DFT results

formula; system; functional; remark; number of gauche torsions along the tails, Ng [per cell]; average number of bonds formed with the substrate [per molecule]; bond length ⟨r(O_mol–Ga_surf)⟩ [Å]
bare GaN(10-10); ordered monolayer of the phosphonic acid C18H39O3P (R-PO(OH)2 → RPO3H* + H*, R = octadecyl, H* on a surface anion), 3.04 molecules per nm², 1 per cell; rev-vdW-DF2; protons moved, so the layer isn't quite the equation's product; 0; 2; 1.85